Computed values

Formula & Case & Functional & Remark & Core-level Cl 2p3/2 binding-energy shift (relative to Cl bonded to Al in gaseous AlCl3) [eV] & Initial-state part of the Cl 2p3/2 shift (relative to Cl bonded to Al in gaseous AlCl3) [eV] & Final-state (screening) part of the Cl 2p3/2 shift (relative to Cl bonded to Al in gaseous AlCl3) [eV] \\
\hline
fluorine-terminated m-HfO2(001) with a bridging F density of 7.6 nm⁻² & Cl atom (bonded to Al) of intact adsorbed AlCl3, adsorption density 0.95 nm⁻² & r²SCAN ΔSCF on r²SCAN+rVV10 geometries & not checked against measurements; one of several forms of this termination; the surface is metastable, as it has a lower form & -2.00 & -0.99 & -1.01 \\